DFT results

GeO2 (I4_1/amd) / DFT-LDA / CBM effective mass 0.26 m_e
C6H4BCl3N2Se (C2/m), under an applied pressure of 4.5 GPa / HSE06+D3(BJ) / CBM effective mass 2.09 m_e
CsIO3 (R3m), (0001) in-plane biaxial strain of -2.4% / PBEsol+D3(BJ) / CBM effective mass 0.46 m_e
KRb3Li4Te4 (I4mm), -1.5% (001) biaxial strain, out-of-plane dimension fixed / DFT (PBEsol) / CBM effective mass 0.23 m_e